| Crystal | Symmetry | Method | Result |
|---|---|---|---|
| monoclinic CuCsPSe3 | P2_1/c, monoclinic | r2SCAN+rVV10 | average Bader charge of Cs 0.81 e; average Bader charge of Cu 0.34 e; average Bader charge of P 0.43 e; average Bader charge of Se -0.53 e |
| tetragonal zirconium tantalum silicide Zr5TaSi4 | P4/m, tetragonal | r²SCAN | average Bader charge of Zr 1.22 e; average Bader charge of Ta 0.23 e; average Bader charge of Si -1.59 e |
| monoclinic lithium barium plutonium oxide LiBaPuO5 | C2/c, monoclinic | r2SCAN+U | average Bader charge of Li 0.91 e; average Bader charge of Ba 1.64 e; average Bader charge of Pu 2.76 e; average Bader charge of O -1.06 e |
| tetragonal Sc2IrGa intermetallic | P4/mmm, tetragonal | r²SCAN | average Bader charge of Sc 1.55 e; average Bader charge of Ir -2.08 e; average Bader charge of Ga -1.02 e |
| Y8CP3Se4 | R-3m | r²SCAN | average Bader charge of Y 1.80 e; average Bader charge of C -2.37 e; average Bader charge of P -2.03 e; average Bader charge of Se -1.49 e |
| monoclinic C14H15N3OS | P2_1, monoclinic | r2SCAN+rVV10 | average Bader charge of C 0.27 e; average Bader charge of H 0.07 e; average Bader charge of O -1.24 e; average Bader charge of N -1.28 e; average Bader charge of S 0.28 e |
| monoclinic WRb2O2F4 | C2/m, monoclinic | r²SCAN | average Bader charge of Rb 0.91 e; average Bader charge of W 3.24 e; average Bader charge of O -1.11 e; average Bader charge of F -0.71 e |
| tetragonal Sc2OsZn intermetallic | P4/mmm, tetragonal | r²SCAN | average Bader charge of Sc 1.52 e; average Bader charge of Os -1.98 e; average Bader charge of Zn -1.05 e |
| cubic Ta6PtIn intermetallic | Pm-3, cubic | r²SCAN | average Bader charge of Ta 0.47 e; average Bader charge of Pt -2.10 e; average Bader charge of In -0.74 e |
| C12H12N2O2S2 | P21/c | r2SCAN+rVV10 | average Bader charge of C 0.09 e; average Bader charge of H 0.10 e; average Bader charge of O -0.63 e; average Bader charge of N -0.69 e; average Bader charge of S 0.20 e |
| hexagonal SrPdZn intermetallic | P-6m2, hexagonal | r²SCAN | average Bader charge of Sr 1.38 e; average Bader charge of Pd -1.17 e; average Bader charge of Zn -0.21 e |
| monoclinic strontium manganese protactinium sulfide Sr2MnPaS6 | P2_1/c, monoclinic | r²SCAN | average Bader charge of Sr 1.57 e; average Bader charge of Mn 1.38 e; average Bader charge of Pa 2.29 e; average Bader charge of S -1.13 e |
| monoclinic LaKGeS4 | P2_1, monoclinic | r2SCAN+rVV10 | average Bader charge of K 0.85 e; average Bader charge of La 1.95 e; average Bader charge of Ge 1.40 e; average Bader charge of S -1.05 e |
| monoclinic hafnium zirconium selenide HfZrSe4 | C2/m, monoclinic | r2SCAN+rVV10 | average Bader charge of Hf 2.09 e; average Bader charge of Zr 2.04 e; average Bader charge of Se -1.03 e |
| LaAu4Zn9 | I4/mcm | r²SCAN | average Bader charge of La 1.69 e; average Bader charge of Au -0.98 e; average Bader charge of Zn 0.25 e |
| ZrMnGa | Amm2 | r²SCAN | average Bader charge of Zr 1.14 e; average Bader charge of Mn -0.33 e; average Bader charge of Ga -0.81 e |
| tetragonal V4Fe5Zn intermetallic | P4/mmm, tetragonal | r²SCAN | average Bader charge of V 0.83 e; average Bader charge of Fe -0.63 e; average Bader charge of Zn -0.17 e |
| tetragonal Ca3HfPd4 intermetallic | P4/mmm, tetragonal | r²SCAN | average Bader charge of Ca 1.33 e; average Bader charge of Hf 1.69 e; average Bader charge of Pd -1.42 e |
| monoclinic Ca3Cu2Zn4 intermetallic | C2/m, monoclinic | r²SCAN | average Bader charge of Ca 1.36 e; average Bader charge of Cu -0.75 e; average Bader charge of Zn -0.64 e |
| ScMgPdAu | F-43m | r²SCAN | average Bader charge of Sc 1.65 e; average Bader charge of Mg 1.58 e; average Bader charge of Pd -1.42 e; average Bader charge of Au -1.82 e |
| hexagonal CaRh3Ga2 intermetallic | P6/mmm, hexagonal | r²SCAN | average Bader charge of Ca 1.45 e; average Bader charge of Rh -0.73 e; average Bader charge of Ga 0.37 e |
| tetragonal LaMg2AuSn intermetallic | I4mm, tetragonal | r²SCAN | average Bader charge of La 1.54 e; average Bader charge of Mg 1.47 e; average Bader charge of Au -2.53 e; average Bader charge of Sn -1.95 e |
| tetragonal TiTaWRu intermetallic | P4mm, tetragonal | r²SCAN | average Bader charge of Ti 1.31 e; average Bader charge of Ta 0.95 e; average Bader charge of W -0.94 e; average Bader charge of Ru -1.33 e |
| monoclinic Mg12Au2Ga5 intermetallic | C2/m, monoclinic | r²SCAN | average Bader charge of Mg 1.40 e; average Bader charge of Au -3.50 e; average Bader charge of Ga -1.95 e |
| orthorhombic cerium neptunium sulfide Ce2Np2S7 | Imm2, orthorhombic | r²SCAN | average Bader charge of Ce 1.94 e; average Bader charge of Np 2.00 e; average Bader charge of S -1.12 e |
| orthorhombic magnesium palladium arsenide MgPd2As | Pnma, orthorhombic | r²SCAN | average Bader charge of Mg 1.62 e; average Bader charge of Pd -0.64 e; average Bader charge of As -0.34 e |
| cubic WCrFeAl intermetallic | F-43m, cubic | r²SCAN | average Bader charge of W -0.43 e; average Bader charge of Cr -0.14 e; average Bader charge of Fe -0.92 e; average Bader charge of Al 1.49 e |
| monoclinic C8H8Br2F2 | P2_1/c, monoclinic | r2SCAN+rVV10 | average Bader charge of C 0.13 e; average Bader charge of H 0.06 e; average Bader charge of Br -0.08 e; average Bader charge of F -0.68 e |
| Mg3NiAu4 | P4/mmm | r²SCAN | average Bader charge of Mg 1.62 e; average Bader charge of Ni 0.24 e; average Bader charge of Au -1.28 e |
| CaY2Zn4Si4 | Immm | r²SCAN | average Bader charge of Ca 1.37 e; average Bader charge of Y 1.66 e; average Bader charge of Zn -0.26 e; average Bader charge of Si -0.91 e |
| Sc4GaN3 | P63/mmc | r²SCAN | average Bader charge of Sc 1.75 e; average Bader charge of Ga -1.22 e; average Bader charge of N -1.92 e |
| tetragonal RhBa2O3F | P4/nmm, tetragonal | r²SCAN | average Bader charge of Ba 1.57 e; average Bader charge of Rh 1.25 e; average Bader charge of O -1.18 e; average Bader charge of F -0.86 e |